According to r2SCAN meta-GGA, Li2Na4GeSbS2 (No. 139) has an energy width ΔE of the transparent range above the lowest plasmon resonance of 0.06 eV, a hyperbolic bandwidth of 2.58 eV, a chroma C* of 12, a L* of 81, an a* (+ red, − green) of -3 and a colour coordinate b* of 12.

At the r2SCAN+rVV10 level, Ag2Rb (No. 191) shows an energy width ΔE of the transparent range above the lowest plasmon resonance of 0.00 eV, a hyperbolic bandwidth of 0.52 eV, a chroma C* of 6, a L* of 74, an a* (+ red, − green) of -2 and a colour coordinate b* of -6.

According to r2SCAN meta-GGA, Y5N3S2 (No. 166) has an energy width ΔE of the transparent range above the lowest plasmon resonance of 0.94 eV, a hyperbolic bandwidth of 0.34 eV, a chroma C* of 44, a L* of 41, an a* (+ red, − green) of 44 and a colour coordinate b* of -3.

At the r2SCAN meta-GGA level, DyCa4O5 (No. 166) shows an energy width ΔE of the transparent range above the lowest plasmon resonance of 3.14 eV, a hyperbolic bandwidth of 0.95 eV, a chroma C* of 48, a L* of 46, an a* (+ red, − green) of 7 and a colour coordinate b* of 47.

According to r2SCAN meta-GGA, double perovskite MoTiSr2O6 (No. 225) has an energy width ΔE of the transparent range above the lowest plasmon resonance of 0.00 eV, a chroma C* of 21, a L* of 30, an a* (+ red, − green) of 21, a colour coordinate b* of -5 and a minimum plasma frequency over polarization directions of 0.89 eV.

According to r2SCAN meta-GGA, CuCaNaKO2 (No. 119) has an energy width ΔE of the transparent range above the lowest plasmon resonance of 0.14 eV, a hyperbolic bandwidth of 0.09 eV, a chroma C* of 42, a L* of 51, an a* (+ red, − green) of 34 and a colour coordinate b* of 26.

At the r2SCAN meta-GGA level, HfYN2 (No. 227) shows an energy width ΔE of the transparent range above the lowest plasmon resonance of 0.53 eV, a hyperbolic bandwidth of 0.00 eV, a chroma C* of 97, a L* of 87, an a* (+ red, − green) of -6 and a colour coordinate b* of 97.

At the r2SCAN meta-GGA level, Nb4Ta4Ba7CsO24 (No. 99) shows an energy width ΔE of the transparent range above the lowest plasmon resonance of 2.69 eV, a hyperbolic bandwidth of 0.00 eV, a chroma C* of 70, a L* of 44, an a* (+ red, − green) of 64 and a colour coordinate b* of 30.

At the r2SCAN meta-GGA level, Zr2SrN3 (No. 164) shows an energy width ΔE of the transparent range above the lowest plasmon resonance of 0.00 eV, a hyperbolic bandwidth of 0.00 eV, a chroma C* of 26, a L* of 40, an a* (+ red, − green) of 9 and a colour coordinate b* of -25.

At the r2SCAN meta-GGA level, Li2Cu5S5 (P63/mmc) shows an energy width ΔE of the transparent range above the lowest plasmon resonance of 0.09 eV, a hyperbolic bandwidth of 0.44 eV, a chroma C* of 14, a L* of 44, an a* (+ red, − green) of 11 and a colour coordinate b* of 9.

According to r2SCAN meta-GGA, Sn3ZnO6 (No. 206) has an energy width ΔE of the transparent range above the lowest plasmon resonance of 0.48 eV, a hyperbolic bandwidth of 0.00 eV, a chroma C* of 12, a L* of 41, an a* (+ red, − green) of -11 and a colour coordinate b* of 4.

According to r2SCAN+rVV10, Mn2LuPbTe8 (No. 38) has an energy width ΔE of the transparent range above the lowest plasmon resonance of 0.00 eV, a hyperbolic bandwidth of 1.47 eV, a chroma C* of 12, a L* of 63, an a* (+ red, − green) of -5 and a colour coordinate b* of -10.